r²SCAN predicts that Ni₅Pt₇ (P2/m, monoclinic) has an a of 5.386 angstrom, a unit-cell parameter b of 3.787 angstrom and a unit-cell parameter c of 8.443 angstrom.

SevenNet-0+D3(BJ) (machine-learned potential) gives TiGeTe₄ (Cmc2₁, orthorhombic) an arithmetic mean of the Voigt and Reuss shear moduli of 4.88 GPa, a modulus of elasticity (Hill average) of 13.89 GPa and a VRH Poisson's ratio of 0.424.

PBEsol gives a substitutional rhodium impurity at the cobalt site (next to 5 Hf and 2 Zr) in Co₂ZrHf₃ (Pmc2₁, orthorhombic) (sublattice concentration 1/8) an average DOS within approximately ±0.4 eV of the Fermi level of 0.767 states/eV per atom.

HISS predicts that the (1 0 0) NiPtCoFe surface (I-4m2, tetragonal) (film thickness 5.5 Å) (remark: doubtful: the cells may be in different spin or electronic states, so their differences needn't come from the stated change) has an average DOS within approximately ±0.2 eV of the Fermi level of 0.203 states/eV per atom and a spin polarization near the Fermi level of 9.22 %.

HSE03 gives the (10-10) surface of MgCdZnS3 (P63mc) (3.4 Å film) an ionization energy of 5.50 eV.

PBEsol predicts that a substitutional tellurium impurity at the bismuth site in BiNa₂Cs (P-3m1, trigonal) (sublattice concentration 1/8) has a substitution energy E_sub of -1.02 eV.

PET-OMat-S (machine-learned potential) gives Au₃Ba₄ (C2/m, monoclinic) a formation energy from the elements of -0.63 eV per atom.

r²SCAN+SOC predicts that a neutral titanium monovacancy in Ti₂WTa₃C₆ (P-1, triclinic) (calculated in a cell of 24 atoms) has an average DOS within approximately ±0.4 eV of the Fermi level of 0.268 states/eV per atom.

OFR2 gives Al₄CuPdSc₂ (Amm2, orthorhombic) (remark: doubtful: it includes the strain energy of another functional's geometry) a formation energy from the elements of -0.63 eV per atom.

DD-PBE0 predicts that a substitutional cadmium impurity at the zirconium site in zirconium germanate (I4₁/a, tetragonal) (sublattice concentration 1/4) has a calculated widest DOS gap near the Fermi level EF of 4.393 eV, a total spin magnetic moment of the cell of 2 μ_B and a maximum site-projected spin moment of 0.377 μ_B.

r²SCAN predicts that a substitutional phosphorus impurity at the oxygen site (next to 3 Zr) in PZO (P2₁/c, monoclinic) (sublattice concentration 1/24) has a total spin magnetic moment of the cell of 1 μ_B and a maximum site-projected spin moment of 0.404 μ_B.

PBEsol gives GaAuZr₄N₂ (P-6m2, hexagonal) an average DOS within approximately ±0.2 eV of the Fermi level of 0.504 states/eV per atom, an arithmetic mean of the Voigt and Reuss shear moduli of 72.20 GPa, a modulus of elasticity (Hill average) of 188.9 GPa, a single-crystal elastic constant C11 of 261.5 GPa, a single-crystal elastic constant C12 of 110.8 GPa and a single-crystal elastic constant C13 of 114.9 GPa.

r²SCAN gives the (1 1 0) AuMoV₂ surface (P4/mmm, tetragonal) (film thickness 11.0 Å) an average DOS within approximately ±0.2 eV of the Fermi level of 1.068 states/eV per atom.

HSEsol predicts that As substituting for Se (site 1 of 2) in a sheet of ZrSe2I2 (1 in 12) has an ionization energy of 5.87 eV.

LDA gives a neutral hydrogen monovacancy (site 2 of 2) in K₃H₂GeNO₃ (P-1, triclinic) (calculated in a cell of 40 atoms) a total spin magnetic moment of the cell of 1 μ_B and a maximum site-projected spin moment of 0.690 μ_B.

PBEsol gives neutral interstitial tin in Sn₂Ni₂NbY (R3m, rhombohedral) (24-atom host supercell, chemical potentials taken from the elemental phases) an E_f of 2.35 eV.